Computed values

DFT-HSE06 predicts that the Ag_Hf defect in HfZrO4 (HZO) [Pc] (polar orthorhombic phase, Hf and Zr in alternate (001) planes, charge +1, spin 1, about C1 symmetry, nucleus: Zr with 7 O at 2.02 to 2.26 Å, 4.37 Å from the atom with the most spin) (remark: not checked against measurements; a lower, rearranged state exists) has a ⁹¹Zr nuclear quadrupole coupling constant (NQCC) of -36.5 MHz and an asymmetry parameter η of 0.58. r²SCAN on HSE06 geometries predicts that F on O's site next to La on Zr's site in ZrSiO4 [I41/amd] (charge -1, spin 1/2, about Cs symmetry, nucleus: Zr with 7 O at 2.14 to 2.35 Å and 1 F at 2.38 Å, with the most spin) (remark: not checked against measurements; this charge is never the stable one) has a ⁹¹Zr nuclear quadrupole coupling constant (NQCC) of -44.8 MHz. DFT-HSE06 gives V_O-La_Zr in monoclinic zirconia (charge -2, spin 1/2, on the O site with 3 Zr at a mean 2.09 Å, about C1 symmetry, nucleus: Zr with 6 O at 2.05 to 2.35 Å, 3.31 Å from the atom with the most spin) (remark: not checked against measurements; the sign means little, as η is near 1) a ⁹¹Zr nuclear quadrupole coupling constant (NQCC) of 30.9 MHz and an asymmetry parameter η of 0.91. DD-PBE0 on HSE06 geometries predicts that Zr_Al-Ti_Al in wurtzite aluminum nitride [P63mc] (charge -1, spin 1/2, about Cs symmetry, nucleus: Zr with 5 N at 2.09 to 2.59 Å, part of the defect and with the most spin) (remark: not checked against measurements; the ground state is unsure) has a ⁹¹Zr nuclear quadrupole coupling constant (NQCC) of 34.4 MHz. r²SCAN on HSE06 geometries predicts that Mg on Al's site next to Zr on Al's site in α-Al2O3 [R-3c] (charge +1, spin 1/2, about C1 symmetry, nucleus: Zr with 6 O at 1.98 to 2.18 Å, part of the defect, 4.33 Å from the atom with the most spin) has a ⁹¹Zr nuclear quadrupole coupling constant (NQCC) of -36.5 MHz and a net unpaired spin inside the atomic Voronoi polyhedron of 0.000 electrons. DFT-HSE06 gives Zr_La-N_O in hexagonal lanthanum oxide (charge +1, spin 1/2, on the O site with 6 La at a mean 2.73 Å, about C1 symmetry, nucleus: Zr with 5 O at 2.05 to 2.22 Å and 1 N at 2.34 Å, part of the defect, 2.34 Å from the atom with the most spin) (remark: this charge is never the stable one) a ⁹¹Zr nuclear quadrupole coupling constant (NQCC) of -48.4 MHz, an asymmetry parameter η of 0.45, a net unpaired spin inside the atomic Voronoi polyhedron of -0.014 electrons, an atomic s spin population ρ_s (PAW sphere) of -0.003 electrons and a d-projected spin magnetization within the atom's PAW sphere of -0.010 electrons.